Within r2SCAN ΔSCF on r2SCAN+rVV10 geometries, a surface Ti atom (bonded to 5 O, and to O of the adsorbate; 0.8 Å below the adsorbate-free surface's top heavy atom) beside adsorbed atomic O on bare anatase TiO2(101) (coverage 0.86 per nm²) (remark: less sure for a transition metal in a compound) is found to have a core-level Ti 2p3/2 binding-energy shift (relative to the substrate's own line) of -0.15 eV, an initial-state part of the Ti 2p3/2 shift (relative to the substrate's own line) of -0.26 eV and a final-state (screening) part of the Ti 2p3/2 shift (relative to the substrate's own line) of 0.11 eV.
A Ti atom (bonded to 4 N, and to F of the surface) of intact adsorbed Ti(NMe2)4 on Si(100)-(2×1), with one F on each dimer atom (coverage 0.85 per nm²) was studied in PBEsol ΔSCF on r2SCAN+rVV10 geometries (remark: not checked against measurements; partly dissociated, with a bond stretched by over 18%; at best metastable, as a reacted form is lower; less sure for a transition metal in a compound), where its core-level Ti 2p3/2 binding-energy shift (relative to Ti bonded to 4 N in gaseous Ti(NMe2)4) equals 1.29 eV.